DFT results

formula, case, theory, remark, result
(101) face of alpha-cristobalite SiO₂ carrying 4.9 hydroxyls per square nanometre as single silanols, "Si atom (in C4H12NSi; bonded to 2 H and N, and to O of the surface) of the adsorbed product of the step O-H* + SiH2(NHtBu)2 → O-SiH2(NHtBu)* + tBuNH2, coverage 0.61 per nm²", PBEsol ΔSCF on r2SCAN+rVV10 geometries, "its lab check passed, but had no case like this; the product may have lower forms", binding energy E_b of the silicon 2p3/2 level with respect to the vacuum level of the surface without adsorbates (calibrated to one measured line) 107.28 eV; Si 2p3/2 binding energy shift relative to the substrate peak -1.13 eV
p(2×2) asymmetric-dimer reconstruction of clean Si(100), "surface Si atom (bonded to 3 Si, and to Ge of the adsorbate; 0.4 Å below the adsorbate-free surface's top heavy atom) beside reacted GeCl4 (split into Cl2Ge (on Si) and 2 × Cl (on Si)), coverage 0.85 per nm²", HSE06 ΔSCF on r2SCAN+rVV10 geometries, "its lab check passed, but had no case like this; other products may be lower", binding energy E_b of the silicon 2p3/2 level with respect to the vacuum level of the surface without adsorbates (calibrated to one measured line) 104.27 eV; Si 2p3/2 binding energy shift relative to the substrate peak -0.03 eV
"NH₂/NH-terminated a-Si₃N₄ (4.3 NH₂ nm⁻², 4.3 NH nm⁻²)", "surface Si atom (bonded to 4 N; 3.6 Å below the adsorbate-free surface's top heavy atom) beside intact adsorbed Mo(NMe2)4, coverage 0.86 per nm²", r2SCAN ΔSCF on r2SCAN+rVV10 geometries, "its lab check passed, but had no case like this; one small patch, and a learned potential made the glass; the surface is metastable, as it has a lower form; partly dissociated, with a bond stretched by over 18%; a bond of the surface opens", "binding energy E_b of the silicon 2p3/2 level with respect to the vacuum level of the surface without adsorbates (calibrated to one measured line) 105.37 eV; Si 2p3/2 binding energy shift relative to the substrate peak 0.13 eV; Si 2p3/2 XPS shift due to initial-state effects, measured from the substrate's own peak 0.21 eV; final-state contribution to the Si 2p3/2 core-level shift relative to the substrate peak -0.08 eV"
pristine (010) facet of Pnma NiSi (smallest lattice constant b), "surface Si atom (bonded to 2 Ni, and to O and N of the adsorbate; 0.3 Å above the adsorbate-free surface's top heavy atom) beside reacted NO (split into N (on Ni and Si) and O (on Si)), coverage 0.89 per nm²", r2SCAN ΔSCF on r2SCAN+rVV10 geometries, "its lab check passed, but had no case like this; the thin slab distorts; the surface is metastable, as it has a lower form; other products may be lower", "Si 2p3/2 binding energy (referenced to the Fermi level, calibrated to one measured line) 100.38 eV; Si 2p3/2 binding energy shift relative to the substrate peak 0.82 eV; Si 2p3/2 XPS shift due to initial-state effects, measured from the substrate's own peak 0.41 eV; final-state contribution to the Si 2p3/2 core-level shift relative to the substrate peak 0.41 eV"
"bare CoSi2(111), ending in a Si-Co-Si trilayer", "surface Si atom (bonded to 3 Co and 3 Si, and to F of the adsorbate; level with the adsorbate-free surface's top heavy atom) beside reacted SF6 (split into F3S (on Co) and 3 × F (on Si)), coverage 0.91 per nm²", RPBE ΔSCF on r2SCAN+rVV10 geometries, "its lab check passed, but had no case like this; other products may be lower", "Si 2p3/2 binding energy (referenced to the Fermi level, calibrated to one measured line) 100.22 eV; Si 2p3/2 binding energy shift relative to the substrate peak 0.73 eV"
bare monoclinic-phase ZrO₂ (-111) substrate, "Si atom (bonded to N and 3 C; one of 2 alike) of intact adsorbed SiMe3(NHSiMe3), coverage 0.75 per nm²", PBEsol ΔSCF on r2SCAN+rVV10 geometries, "its lab check passed, but had no case like this; at best metastable, as a reacted form is lower", binding energy E_b of the silicon 2p3/2 level with respect to the vacuum level of the surface without adsorbates (calibrated to one measured line) 105.97 eV
amorphous Al₂O₃ with a surface OH density of 7.2 nm⁻², "Si atom (bonded to C and 3 Cl, and to O of the surface) of intact adsorbed Si(nPr)Cl3, coverage 0.90 per nm²", HSE06 ΔSCF on r2SCAN+rVV10 geometries, "its lab check passed, but had no case like this; one small patch, and a learned potential made the glass; the surface is metastable, as it has a lower form; at best metastable, as a reacted form is lower; a bond of the surface opens", binding energy E_b of the silicon 2p3/2 level with respect to the vacuum level of the surface without adsorbates (calibrated to one measured line) 108.09 eV
clean C54-TiSi₂(001) slab, "surface Si atom (bonded to 2 Si and 4 Ti, and to C of the adsorbate; level with the adsorbate-free surface's top heavy atom) beside intact adsorbed acetic acid, coverage 0.64 per nm²", r2SCAN ΔSCF on r2SCAN+rVV10 geometries, "its lab check passed, but had no case like this; the thin slab distorts; the surface is metastable, as it has a lower form", "Si 2p3/2 binding energy (referenced to the Fermi level, calibrated to one measured line) 99.29 eV; Si 2p3/2 binding energy shift relative to the substrate peak 0.31 eV; Si 2p3/2 XPS shift due to initial-state effects, measured from the substrate's own peak 0.26 eV; final-state contribution to the Si 2p3/2 core-level shift relative to the substrate peak 0.05 eV"
Rh(111) (clean surface), "Si atom (in BrSi; bonded to Br, and to 3 Rh of the surface) of reacted SiBr4 (split into BrSi (on Rh) and 3 × Br (on Rh)), coverage 1.01 per nm²", RPBE ΔSCF on r2SCAN+rVV10 geometries, "its lab check passed, but had no case like this; other products may be lower", "Si 2p3/2 binding energy (referenced to the Fermi level, calibrated to one measured line) 99.70 eV"
gaseous silicon tetraiodide (SiI4), "Si atom (bonded to 4 I), isolated molecule", r2SCAN ΔSCF on r2SCAN+rVV10 geometries, -, "Si 2p3/2 ionization potential (IP, relative to vacuum, aligned to one experimental line) 108.79 eV; Si 2p3/2 binding energy shift relative to Si bonded to 4 H in gas-phase SiH₄ 1.69 eV; Si 2p3/2 BE shift, initial-state part (reference: Si bonded to 4 H in gas-phase SiH₄) 3.38 eV; Si 2p3/2 core-level shift minus its initial-state part, relative to Si bonded to 4 H in gas-phase SiH₄ -1.69 eV"
"4H-SiC(0001), with one H on each top Si atom", "surface Si atom (bonded to 3 C, and to O of the adsorbate; level with the adsorbate-free surface's top heavy atom; one of 2 alike) beside reacted O3 (split into OH (with H from the slab, on Si) and HO2 (with H from the slab, on Si)), coverage 1.02 per nm²", HSE06 ΔSCF on r2SCAN+rVV10 geometries, other products may be lower, binding energy E_b of the silicon 2p3/2 level with respect to the vacuum level of the surface without adsorbates (calibrated to one measured line) 105.92 eV; Si 2p3/2 binding energy shift relative to the substrate peak 0.28 eV
gaseous (diisopropylamino)silane (SiH3(NiPr2)), "Si atom (bonded to 3 H and N), isolated molecule", RPBE ΔSCF on r2SCAN+rVV10 geometries, -, "Si 2p3/2 ionization potential (IP, relative to vacuum, aligned to one experimental line) 106.35 eV; Si 2p3/2 binding energy shift relative to Si bonded to 4 H in gas-phase SiH₄ -0.75 eV"
clean NiAl(110) surface, "Si atom (bonded to H and N, and to 2 Ni of the surface) of intact adsorbed SiH3(NMe2), coverage 1.08 per nm²", r2SCAN ΔSCF on r2SCAN+rVV10 geometries, "its lab check passed, but had no case like this", "Si 2p3/2 binding energy (referenced to the Fermi level, calibrated to one measured line) 100.69 eV"
Cu(111) (clean surface), "Si atom (bonded to 3 H and N, and to 2 Cu of the surface) of intact adsorbed SiH3(NiPr2), coverage 1.14 per nm²", r2SCAN ΔSCF on r2SCAN+rVV10 geometries, "its lab check passed, but had no case like this; at best metastable, as a reacted form is lower", "Si 2p3/2 binding energy (referenced to the Fermi level, calibrated to one measured line) 100.46 eV"
bare W(110), "Si atom (bonded to H and 3 Cl) of intact adsorbed SiHCl3, coverage 0.88 per nm²", RPBE ΔSCF on r2SCAN+rVV10 geometries, "its lab check passed, but had no case like this; at best metastable, as a reacted form is lower", "Si 2p3/2 binding energy (referenced to the Fermi level, calibrated to one measured line) 102.79 eV"
bare Ru(0001), "Si atom (in C2H6ClSi; bonded to 2 C and Cl, and to 2 Ru of the surface) of reacted SiMe2Cl2 (split into C2H6ClSi (on Ru) and Cl (on Ru)), coverage 0.99 per nm²", RPBE ΔSCF on r2SCAN+rVV10 geometries, "its lab check passed, but had no case like this; other products may be lower", "Si 2p3/2 binding energy (referenced to the Fermi level, calibrated to one measured line) 100.17 eV"
Mo(110) (clean surface), "Si atom (bonded to O and 3 C) of intact adsorbed SiMe3(OMe), coverage 0.89 per nm²", PBEsol ΔSCF on r2SCAN+rVV10 geometries, "its lab check passed, but had no case like this; the hole is probably overscreened in this small cell", "Si 2p3/2 binding energy (referenced to the Fermi level, calibrated to one measured line) 101.61 eV"